Simulation summary

1. Si0.5Ge0.5(100)-(2×1) at 1 ML H coverage (one H on each dimer atom), band of the umbrella of CH3 bonded to N (3 modes per cell) at the reacting site after the step Si-H* + Hf(NEtMe)4 → Si-Hf(NEtMe)3* + HNEtMe, cell area 1.2 nm²: rev-vdW-DF2 (remark: not checked against measurements; one random arrangement of the alloy; the product may have lower forms) IR intensity per cell with the field normal to the surface 1.1 km/mol
2. nitrided SiO2/4H-SiC (polar faces), O vacancy with added H (charge -1; 1.6 Å into the amorphous SiO2 from the interface at the Si face (0001) of 4H-SiC; nearest its centre are Si at 0.6 Å, O at 1.5 Å and O at 1.5 Å) in a stack: PBEsol on HSE06 geometries (remark: atoms' shifts narrowly missed their lab check; one small model of the interface; a lower structure may be missing) defect-induced initial-state O 1s CLS of a single atom at 4.7 Å from the centre of the defect -0.20 eV, defect-induced initial-state Si 2p CLS of a single atom at 4.7 Å from the centre of the defect -0.22 eV, defect-induced initial-state O 1s CLS of a single atom at 4.9 Å from the centre of the defect -0.23 eV, defect-induced initial-state C 1s CLS of a single atom at 4.9 Å from the centre of the defect -0.72 eV, defect-induced initial-state O 1s CLS of a single atom at 5.2 Å from the centre of the defect -0.29 eV
3. amorphous Hf2Si2O5N2, reaction Hf-O + HCl → Hf-Cl + H-O of one molecule with one Hf-O bond, at one 1.97 Å bond picked as typical, with the attacked Hf bonded to 4 O and 2 N, and the leaving O to 2 Hf at an angle of 132° to the bond: r²SCAN+rVV10 (remark: a learned potential made the glass; other bonds change too; the molecule falls apart with no barrier; the attacked bond doesn't fully break) zero-point energy correction to the reaction energy (relative to the free gas and the empty glass) 0.15 eV
4. amorphous indium gallium zinc oxide with an atomic ratio of In:Ga:Zn = 3:2:1, In atom (bonded to 5 O; to 6 O without the defect; 3.89 Å from the defect) at an O vacancy (charge 0; the missing O was bonded to 1 In, 1 Ga and 1 Zn; nearest metals Zn at 1.6 Å, Ga at 1.6 Å, In at 2.2 Å, Ga at 3.2 Å and Ga at 3.7 Å): LAK on r²SCAN geometries (remark: such values missed their lab check, which had only other elements; a learned potential made the glass; the sign means little, as η is near 1) ¹¹⁵In nuclear quadrupole coupling constant (C_Q) -215 MHz